First-principles data

crystal  symmetry  theory  reciprocal of the direction-averaged inverse hole effective mass [m₀]
SnGe2SiO8  Imm2, orthorhombic  SCAN  1.345